First-principles data

| Compound | Symmetry | Method | Result |
|---|---|---|---|
| LaPdPt4 | F-43m, no. 216 | r²SCAN | zz component of the Pt electric-field-gradient tensor in its principal axis system -20.6 ×10²¹ V/m²; Pt quadrupolar asymmetry parameter η_Q 0.00 |
| La3NiIr2Zn3 | P-62m, no. 189 | r²SCAN | zz component of the Ir electric-field-gradient tensor in its principal axis system 18.2 ×10²¹ V/m²; Ir quadrupolar asymmetry parameter η_Q 0.00; Ir quadrupolar coupling constant C_Q (absolute value) 359 MHz; highest nuclear quadrupole resonance frequency of iridium 179 MHz |
| SrPuIrO6 | P-31c, no. 163 | r2SCAN+U | zz component of the Ir electric-field-gradient tensor in its principal axis system 22.0 ×10²¹ V/m²; Ir quadrupolar asymmetry parameter η_Q 0.55 |
| LaPtInGa2 | P4/nmm, no. 129 | r²SCAN | zz component of the Pt electric-field-gradient tensor in its principal axis system -0.15 ×10²¹ V/m²; Pt quadrupolar asymmetry parameter η_Q 0.00 |
| SrIrF6 | C2/m, no. 12 | r²SCAN | zz component of the Ir electric-field-gradient tensor in its principal axis system -39.8 ×10²¹ V/m²; Ir quadrupolar asymmetry parameter η_Q 0.05 |
| PtCu4Au | Pmmm, no. 47 | r²SCAN | zz component of the Pt electric-field-gradient tensor in its principal axis system -11.6 ×10²¹ V/m²; Pt quadrupolar asymmetry parameter η_Q 0.58; zz component of the Au electric-field-gradient tensor in its principal axis system -8.21 ×10²¹ V/m²; Au quadrupolar asymmetry parameter η_Q 0.93; Au quadrupolar coupling constant C_Q (absolute value) 109 MHz; highest nuclear quadrupole resonance frequency of gold 61.6 MHz |
| ordered Ba2Mg0.5Zn0.5 | P4/mmm, no. 123 | r²SCAN | zz component of the Mg electric-field-gradient tensor in its principal axis system 0.15 ×10²¹ V/m²; Mg quadrupolar coupling constant C_Q (absolute value) 0.705 MHz; highest nuclear quadrupole resonance frequency of magnesium 0.211 MHz; zz component of the Zn electric-field-gradient tensor in its principal axis system 1.21 ×10²¹ V/m²; Zn quadrupolar coupling constant C_Q (absolute value) 3.56 MHz; highest nuclear quadrupole resonance frequency of zinc 1.07 MHz |
| LaAuS2 | Pbcm, no. 57 | r²SCAN | zz component of the Au electric-field-gradient tensor in its principal axis system 41.9 ×10²¹ V/m²; Au quadrupolar asymmetry parameter η_Q 0.79 |